Cd1 K2 O12 Pu3 (P2/c, No. 13); r2SCAN; minimum plutonium–oxygen bond distance d_min: 1.76 Å; minimum cadmium–oxygen bond distance d_min: 2.29 Å; minimum potassium–oxygen bond distance d_min: 2.60 Å
C₁₆H₁₈Cl₂N₂O₁₀Pd (P-1, No. 2); r2SCAN+rVV10; minimum hydrogen–chlorine bond distance d_min: 2.08 Å
Mg1 Ru4 Y5 (P4/mmm, No. 123); r2SCAN; minimum yttrium–ruthenium bond distance d_min: 2.87 Å; shortest Mg–Mg distance: 3.42 Å
Gd1 Sb1 Te3 (R3m, No. 160); r2SCAN+rVV10; minimum antimony–tellurium bond distance d_min: 2.98 Å; minimum gadolinium–tellurium bond distance d_min: 3.01 Å